Computed values

Tl$_{2}$TeCl$_{4}$Br$_{2}$ [I4/mmm] was studied in OFR2, where its effective mass of electrons equals 0.47 m_e.